crystal & space group & functional & result \\
\hline
Ba$_3$AlSb$_3$ & Cmce, #64 & r²SCAN+rVV10 & occupied Sb 5p band centre relative to the VBM -1.33 eV \\
KRu2(P2O7)2 & P-1 & HSE & calculated E$_{gap}$ 0.50 eV \\
Ca$_2$RuGa & R3m, #160 & r²SCAN+rVV10 & interband contribution to ε$_2$ at 3 eV 5.6; interband contribution to ε$_2$ at 5 eV 2.8 \\
NiIn$_4$ & Im$\bar{3}$m, #229 & r²SCAN & E$_f$ -0.07 eV per atom \\
HfCoRh$_2$ & P4/mmm, #123 & r²SCAN & volume-normalised absorption cross-section of a small spherical particle in water over 400–700 nm 7.8 μm²/μm³; volume-normalised absorption cross-section of a small spherical particle in water over 700–1350 nm 5.6 μm²/μm³ \\
EuBr$_2$ & P$\bar{3}$m1, #164 & r²SCAN+rVV10 & local magnetic moment on Eu 6.89 Bohr magnetons \\
La$_2$Ga$_3$Si & P$\bar{6}$m2, #187 & r²SCAN & G 59.2 GPa; elastic modulus (E) 142 GPa; lateral contraction ratio ν 0.20; crystallographic density D$_x$ 6.15 g/cm^3; B 76.9 GPa; universal elastic anisotropy index 0.12 \\
Y3Rh4Ga2 & C2/m & r²SCAN & minimum rhodium–gallium bond distance d$_{min}$ 2.50 Å; minimum yttrium–rhodium bond distance d$_{min}$ 2.78 Å \\
YPd$_2$In$_2$ & P2$_1$/m, #11 & r²SCAN & n(Y 4d) per atom summed over filled states 1.9; occupied Y 4d band center relative to the Fermi level -2.53 eV; n(Pd 4d) per atom summed over filled states 9.3; occupied Pd 4d band center relative to the Fermi level -3.22 eV; n(In 5s) per atom summed over filled states 1.1; occupied In 5s band center relative to the Fermi level -5.90 eV \\
monoclinic CePm2ErN4 & No. 10 & r²SCAN & E$_f$ -1.77 eV per atom \\
Ti$_3$O$_5$F & P$\bar{1}$, #2 & r²SCAN+U & bulk elastic modulus 180 GPa \\
TiIn$_2$ & Cmmm, #65 & r²SCAN & Ti 3d partial density of states at the Fermi level per eV per Ti atom 1.00; In 5s partial density of states at the Fermi level per eV per In atom 0.034; In 5p partial density of states at the Fermi level per eV per In atom 0.12 \\